DFT results

Crystal  Space group  System  experiment  Theory  Remark  Result
tetragonal Ru2BaSb2  I4/mmm, tetragonal  -  -  DFT (PBEsol)  -  calculated VBM–CBM gap 0.0 eV
In2AsSeBr  Pmn21  -  -  a calculation of effective masses (r2SCAN on HSE06's structure, without spin-orbit coupling)  -  avg. mh* 0.37 mₑ; DOS effective mass of electrons mde 0.22 mₑ; electron effective mass in the lightest direction 0.13 mₑ; largest principal value of the conduction-band effective mass tensor 0.42 mₑ; energy of the next band above the CBM at the same k-point, relative to the CBM 1.21 eV; density of states effective mass of holes mdh 1.03 mₑ
tetragonal TiWO10P2  P4/n, tetragonal  -  -  G₀W₀@r2SCAN, before the exciton  -  calculated fundamental gap from G0W0 without electron–hole interaction 4.81 eV
LiGeBr3  Pnma  -  -  r2SCAN+rVV10  -  DOS effective mass of electrons mde 2.67 mₑ; electron effective mass in the lightest direction 0.71 mₑ; largest principal value of the conduction-band effective mass tensor 2.00 mₑ; energy of the next band above the CBM at the same k-point, relative to the CBM 0.06 eV; density of states effective mass of holes mdh 3.54 mₑ; hole effective mass in the lightest direction 1.58 mₑ
LuMg2SbO6  R3  -  -  G0W0 with spin-orbit coupling  -  calculated VBM–CBM gap 6.0 eV
orthorhombic ReLa2C2  Pnma, orthorhombic  -  -  DFT (PBEsol)  -  density 8.71 g/cm³; total density of states (TDOS) at EF 0.43 per eV per atom
rhombohedral CH3NH3F  R3m, rhombohedral  -  -  the Bethe-Salpeter equation for an X-ray absorption spectrum (on r2SCAN's bands)  -  σ_abs at the first N K-edge XAS peak (BSE) 3.909 Mb
AcRhH3  Pm-3m  -  -  r2SCAN meta-GGA  -  E_form -0.6 eV/atom
tetragonal Au2BaSi2  I4/mmm, tetragonal  -  -  r2SCAN with the coupling to phonons  -  electronic specific heat coefficient γ calculated with r2SCAN 6.86 mJ/(mol K²)
rhombohedral LiBrCl2  R-3m, rhombohedral  -  -  r2SCAN meta-GGA  -  calculated minimum direct band gap 1.85 eV
LaP3O9  C2/c  -  -  a learned potential, harmonic, on a structure that the potential relaxed and DFT didn't  -  MLIP-predicted lowest ω_opt(Γ) (< 0 if imaginary) -10 1/cm; highest zone-centre mode wavenumber from an ML force field neglecting LO/TO splitting 1297 1/cm; phonon ω_min over cell-doubling q (ML potential, < 0 if imaginary) -4 1/cm; upper limit of the phonon spectrum predicted by an ML potential 1376 1/cm
sulvanite Cu3NbS4  P-43m  temperature: 600, bands: hse06, doping: 21  -  Boltzmann transport at a constant relaxation time (r2SCAN's bands fitted to HSE06's, with spin-orbit coupling)  -  thermoelectric power for 10²¹ electrons/cm³ at 600 K assuming a constant relaxation time -127 uV/K; electron conductivity effective mass at n = 10²¹ cm⁻³ and 600 K 1.39 mₑ; electron complexity factor at 600 K and n = 10²¹ cm⁻³ 2.3; maximum n-type power factor at 600 K (τ = 10 fs) 34.2 μW/(cm K²); best-axis power factor S²σ at optimal electron doping at 600 K for a relaxation time of 10 fs 34.2 μW/(cm K²); n-type power factor anisotropy at 600 K (best-axis peak over worst-axis value at the same doping) 1.0
tetragonal Bi2Pd  -  -  -  r2SCAN meta-GGA  -  phonon-limited electrical resistivity at 300 K in the lowest-resistivity direction 37.70 uOhm cm; maximum-to-minimum directional resistivity ratio 1.23; ρph(77 K) from Ziman's formula with r2SCAN 9.73 uOhm cm; r2SCAN relative temperature coefficient of the electron-phonon resistivity, d(ln ρ)/dT, at 300 K 0.34 % per K; Drude relaxation time at 300 K (r2SCAN) 3.1 fs; intraband plasma energy at the r2SCAN level 6.27 eV
rhombohedral Pb2NaRbO3  R32, rhombohedral  -  -  r2SCAN meta-GGA  -  volume 22 A^3/atom
orthorhombic AlCuZr  Imma, orthorhombic  -  -  r2SCAN meta-GGA  -  magnetic moment per atom 0.4 μB/atom
orthorhombic Sn2PbCl6  Pnma, orthorhombic  -  -  r2SCAN+rVV10  -  E_form -1.3 eV/atom
rhombohedral SnInF3  R3m, rhombohedral  -  -  HSE06 hybrid DFT  -  calculated VBM–CBM gap 1.9 eV
triclinic AgC4N3  P-1, triclinic  -  -  r2SCAN+D4  without LO-TO splitting  highest-frequency Γ mode without LO–TO splitting 2286 1/cm
α-Al11La3  -  -  -  r2SCAN+rVV10  -  density 4.06 g/cm³; energy relative to competing phases -6 meV atom⁻¹; atomisation energy per atom 4.26 eV/atom; total density of states (TDOS) at EF 0.25 per eV per atom
orthorhombic Y3CSb  Cmcm, orthorhombic  -  -  r2SCAN meta-GGA  -  density 5.62 g/cm³; energy relative to competing phases -19 meV atom⁻¹; atomisation energy per atom 5.33 eV/atom; total density of states (TDOS) at EF 0.69 per eV per atom
trigonal HfH  P-3m1, trigonal  -  -  r2SCAN meta-GGA  -  density 12.14 g/cm³; atomisation energy per atom 4.68 eV/atom; total density of states (TDOS) at EF 0.423 per eV per atom
calcite-type FeBO3  R-3c  -  density = 4.28 g/cm³ (trigonal, 298 K, X-ray density)  r2SCAN+U  -  density 4.23 g/cm³; energy relative to competing phases -28 meV atom⁻¹
triclinic Tl4Ge3Te5  P1, triclinic  -  -  r2SCAN+rVV10  -  density 7.01 g/cm³; energy relative to competing phases 98 meV atom⁻¹; atomisation energy per atom 2.98 eV/atom
hexagonal ZrHfN2Se  P-6m2, hexagonal  -  -  Slack's formula on r2SCAN's elastic constants  -  lattice thermal conductivity estimated with the Slack equation at 300 K 5.8 W/mK